{"formula": "m-zirconium dioxide", "case": "Sr(Zr)–C(O) pair, charge -1, spin 1/2, on the O site with 3 Zr at a mean 2.09 Å, about C1 symmetry, nucleus: O with 1 C at 1.44 Å and 3 Zr at 2.22 to 2.25 Å, 1.44 Å from the atom with the most spin", "xc": "HSE06", "PAW-sphere p spin population of the atom [electrons]": 0.046}
{"formula": "bare C54-TiSi2(001)", "case": "Co atom (bonded to 5 C, and to Si of the surface; one of 2 alike) of intact adsorbed dicobalt hexacarbonyl tert-butylacetylene, coverage 0.64 per nm²", "xc": "r²SCAN+rVV10", "remark": "the thin slab distorts; the surface is metastable, as it has a lower form; partly dissociated, with a bond stretched by over 18%", "shortest Co–C bond [Å]": 1.76, "max. Co-C bond distance [Å]": 2.03, "d(Co–Si_surf) [Å]": 2.36, "height h above the top non-H atom of the adsorbate-free slab [Å]": 2.1}
{"formula": "monoclinic hafnia", "sg": "P2_1/c", "case": "Li(i)–Y(Hf) pair, charge +1, spin 1/2, about C1 symmetry", "xc": "HSE06", "remark": "a lower, rearranged state exists", "spin population summed over all Hf atoms [electrons]": -0.03, "spin population summed over all Li atoms [electrons]": 0.00, "spin population summed over all O atoms [electrons]": 1.04, "spin population summed over all Y atoms [electrons]": 0.00}
{"formula": "amorphous multicomponent oxide with In, Ga and Zn cations in a mole ratio of 1:3:6", "case": "H atom (neighbours Ga at 1.62 Å (which has 3 O), Zn at 1.72 Å (3 O); nearest O at 2.64 and 2.65 Å) at an O vacancy holding two H (charge +2; as one H on metal and a hydroxyl; the missing O was bonded to 1 Ga and 3 Zn; nearest metals Ga at 1.6 Å, Zn at 2.1 Å, Zn at 2.1 Å, Zn at 2.6 Å and In at 3.4 Å)", "xc": "r2SCAN", "remark": "such values missed their lab check, which had only other elements; a learned potential made the glass", "quadrupolar coupling C_Q(²H) [MHz]": 0.071, "electric field gradient asymmetry parameter": 0.37}
{"formula": "a-GaZnO (Ga:Zn = 1:2)", "case": "O atom (neighbours Ga at 1.85 Å (which has 4 O), Ga at 1.92 Å (4 O), Zn at 1.96 Å (4 O); 2.76 Å from the defect) at an O vacancy (charge 0; the missing O was bonded to 2 Ga and 1 Zn; nearest metals Zn at 1.5 Å, Ga at 1.9 Å, Ga at 2.4 Å, Zn at 3.2 Å and Zn at 3.4 Å), 1 eV broadening, energy scale calibrated to ZnO's measured peak", "xc": "r²SCAN with a full core hole", "remark": "such values missed their lab check; a learned potential made the glass", "O K-edge absorption threshold (taken at a cross-section of 0.25 Mb) [eV]": 532.30, "intensity-weighted mean energy of the O K-edge absorption (528–548 eV) [eV]": 538.59, "energy of the 1st of 3 peaks in the oxygen K-edge X-ray absorption spectrum [eV]": 534.4, "O K-edge XAS peak position (peak 2 of 3) [eV]": 538.3, "energy position of peak 3 of 3 in the O K-edge absorption spectrum [eV]": 542.0}
{"formula": "formation of RuH(CH2CHCHCH2)(CH3O)(CO)2 from Ru(CH2CHCHCH2)(CO)2 and CH3OH by gas-phase oxidative addition", "xc": "PW6B95-D3(BJ)//ωB97X-D3(BJ)", "remark": "the same calculation in ωB97M-V missed its lab check on activation energies; part of the path wasn't followed, so the barrier may be higher", "H(TS) − H(separated reactants) at 298 K on the singlet (S = 0) surface [kJ mol⁻¹]": 93.9}
{"formula": "bare Ta(110)", "case": "reaction F* + H* → HF (ligand's removal by adsorbed hydrogen; following HF → F* + H*), 1.23 nm² cell", "xc": "r²SCAN+rVV10", "remark": "not checked against measurements", "activation energy barrier (E_a) [eV]": 2.95, "activation energy of the reverse reaction starting from the adsorbed products [eV]": 0.01, "E_a,overall incl. desorption (largest energy increase from any state to a later one) [eV]": 3.36}
{"formula": "tetragonal (P42/nmc) Hf0.5Zr0.5O2 with Ba on 6.25% of the cation sites and compensating vacancies on 3.12% of the O sites", "case": "clamped to the polar phase's (111) plane at 0% biaxial strain, in its own lowest orientation, one quasi-random Hf15Zr15Ba2O62 cell", "xc": "r²SCAN+rVV10", "remark": "the tetragonal cell is distorted, and is tetragonal only on average", "crystal volume per cation-sublattice site [Å^3]": 34.27, "average in-plane normal stress, (σ_1 + σ_2)/2, tension positive [GPa]": 1.0}
{"formula": "a-LaAlO3", "case": "reaction Al-O + CH3OH → Al-OCH3 + H-O of one molecule with one Al-O bond, at one 1.72 Å bond picked for a low transition state, with the attacked Al bonded to 4 O, and the leaving O to 1 Al and 2 La at angles of 103° and 143° to the bond", "xc": "PBE0-D3(BJ) on r²SCAN+rVV10 geometries", "remark": "the same calculation in r2SCAN+rVV10 missed its lab check on reaction energies; a learned potential made the glass; other bonds change too; the search is unsure in glasses with a metal; the attacked bond doesn't fully break", "ΔE_rxn (vs. free molecule + empty glass, negative = favourable) [eV]": 0.47}
{"formula": "clean Pd(111)", "case": "N atom (in NH2; bonded to 2 H, and to 2 Pd of the surface; one of 2 alike) of the adsorbed product of the step N2H4 → NH2* + NH2* (N2H4 dissociates at its N-N bond), coverage 0.95 per nm²", "xc": "r²SCAN on r²SCAN+rVV10 geometries", "remark": "the product may have lower forms", "ground-state Bader charge of N [e]": -1.07, "QTAIM charge of N in the presence of the core hole, including the hole's charge [e]": -1.18, "increase in the adsorbate's Bader electron population with the core hole (an overestimate of the charge transfer)": 0.70}
{"formula": "BAs", "sg": "F-43m", "case": "in tension along [210], other stresses relaxed", "xc": "r2SCAN", "remark": "on a coarse k-mesh that may miss the band edges", "E_g at the highest stress reached with r2SCAN [eV]": 0.00}
{"formula": "hexagonal La2O3", "sg": "P-3m1", "case": "interstitial O next to interstitial O, charge -2, at a 6-fold site of O, C1 symmetry, local vibrational mode: the 2nd highest of 6, mostly of atoms other than the defect's O and O", "xc": "r2SCAN", "share of the mode's kinetic energy (on an O 2.65 Å from the defect's O, the 4th highest in share of 4 such)": 0.02}
{"formula": "isolated Lu⁰–Hg⁰ atom pair", "case": "lowest electronic state found, relative to the separate atoms", "xc": "scalar-relativistic LDA", "remark": "not checked against measurements", "two-body interaction energy at 1 Å separation [eV]": 303.9, "two-body interaction energy at 1.1 Å separation [eV]": 190.6, "two-body interaction energy at 1.2 Å separation [eV]": 122.0, "two-body interaction energy at 1.3 Å separation [eV]": 79.35, "two-body interaction energy at 1.4 Å separation [eV]": 52.20, "two-body interaction energy at 1.5 Å separation [eV]": 34.64}
{"formula": "1.5% biaxially compressed SiO2/Si(001)", "case": "O atom (bonded to 2 Si at 1.64 to 1.68 Å with an angle of 135°; 3.0 Å from the defect's centre; 0.4 Å into the Si from the interface) at a Si vacancy (charge -1; spin moment 1 μB; 2.1 Å into the Si from the interface) in a stack", "xc": "PBEsol ΔSCF on HSE06 geometries", "remark": "atoms' shifts narrowly missed their lab check; one small model of the interface; the mean of any spin-split line; includes this model's interface dipole", "oxygen 1s binding energy minus its average over the interior of the amorphous SiO2 lacking the defect [eV]": -2.10}
{"formula": "clean Ir(111)", "case": "band of the symmetric Ir-Si stretch of SiH2 bonded to three Ir (mixed with the rock of SiH2 bonded to three Ir; bend of IrH bonded to 9 Ir and Si; one mode per cell) at the reacting site before the step SiH3* → SiH2* + H* (earlier: SiH4 dissociates at its bond to H), 1.0 nm² cell", "xc": "r²SCAN+rVV10", "remark": "not checked against measurements; one H had left the Si atom beforehand, which the equation doesn't show", "out-of-plane IR intensity per cell [km/mol]": 0.2}
{"formula": "Pb(C2H3O2)(H2O)3+ + C2H3O2- = Pb(C2H3O2)2(H2O) + 2 H2O (in aqueous solution)", "case": "ligand, in any protonation state: acetate", "xc": "LC-ωPBE-D3(BJ)/SMD//B3LYP-D4 with no outer waters", "remark": "the same calculation in ωB97M-V/SMD missed its lab check; the method's mean absolute error on like measurements is 10.4 log units", "log K for binding at 25 °C": 7.3}
{"formula": "bare (101) surface of anatase TiO2", "case": "ordered monolayer of the phosphonic acid C6H6F9O3P (R-PO(OH)2 → RPO3H* + H*, R = 1H,1H,2H,2H-perfluorohexyl, H* on a surface anion), 2.58 molecules per nm², 1 per cell", "xc": "optB88-vdW on rev-vdW-DF2 geometries", "remark": "this kind of calculation missed its lab check; such changes were mostly too negative", "work function shift ΔΦ on coating (vacuum-level step, excluding band bending) [eV]": -0.01}
{"formula": "gas-phase oxidative addition Ru(PhEt) + H2S → RuH(PhEt)(SH)", "case": "PhEt: ethylbenzene", "xc": "PW6B95-D3(BJ)//ωB97X-D3(BJ) (ωB97X-V for some structures)", "remark": "the same calculation in ωB97M-V missed its lab check on activation energies", "enthalpic barrier at 298 K from infinitely separated reactants along the triplet reaction path [kJ mol⁻¹]": -83.6}
{"formula": "Ge(110) with adsorbed H covering the rest of the surface", "case": "band of the symmetric B-H stretch of BH2 bonded to Ge (one mode per cell) at the reacting site after the step BH3(g) → BH2* + H* (at two bonded surface atoms (bare Ge and bare Ge)), 1.4 nm² cell", "xc": "r²SCAN+rVV10", "remark": "the product may have lower forms", "harmonic frequency ω [cm^-1]": 2572, "0→1 transition wavenumber (Morse oscillator estimate) [cm^-1]": 2472, "harmonic wavenumber ν̃ of the deuterated analogue (D instead of H) [cm^-1]": 1859}
{"formula": "bare Si(001) slab with the (2×1) reconstruction", "case": "gain peak (mostly the Si-H stretch of SiH bonded to three Si) in the infrared difference spectrum (after less before, reacting groups only, field normal to the surface, 20 cm-1 line width) of the step SnH4(g) → SnH3* + H* (at neighbouring atoms of two dimers in one row (bare Si and bare Ge)), 2.4 nm² cell", "xc": "r²SCAN+rVV10", "remark": "the product may have lower forms", "harmonic frequency ω [cm^-1]": 2166}
{"formula": "gas-phase DEA channel Mn(SiH3)(CO)5 + e⁻ → Mn(SiH3)(CO)4⁻ + CO", "xc": "ωB97M-V//ωB97X-D3(BJ)", "remark": "not checked against measurements", "minimum energy thermochemically required for the reaction at 0 K [eV]": -0.59}
{"formula": "Ge4Se3S", "sg": "P-1", "case": "Mg(i), an ordered alloy", "xc": "r²SCAN+rVV10 with HSE06 band edges", "remark": "a lower state may be missing; the guest may have taken a host atom's site", "trap level E_t − E_v (+2/0) [eV]": 0.78, "trap depth E_c − E_t (+2/0) [eV]": 0.68}
{"formula": "α-Al2O3(0001) hydroxylated to 15.3 bridging OH/nm²", "case": "reaction O-H* + As(NMe2)3 → O-As(NMe2)2* + HNMe2 (first ligand exchange), 1.37 nm² cell", "xc": "r²SCAN+rVV10", "remark": "charges from the smooth valence density", "AIM charge of the reacting O atom in the transition structure [e]": -1.53, "AIM charge of the reacting H atom in the transition structure [e]": 0.59, "AIM charge of the reacting As atom in the transition structure [e]": 1.51, "AIM charge of the reacting N atom in the transition structure [e]": -1.24}
{"formula": "a (110) superlattice of rock-salt MgO and ZnO", "case": "3 and 1 cation planes in turn, stress-free, space group Pmmm, pseudocubic axes a ≤ b, single domain at 0 K and fixed strain", "xc": "PBEsol", "remark": "not checked against measurements; r2SCAN+rVV10 misses the rise in permittivity seen in real (Be,Mg)O films", "orientationally averaged static dielectric constant": 12.9, "out-of-plane static dielectric constant": 12.3, "zero-frequency relative permittivity along a": 13.0, "static dielectric tensor component ε_bb": 13.0, "c-axis static κ": 12.7}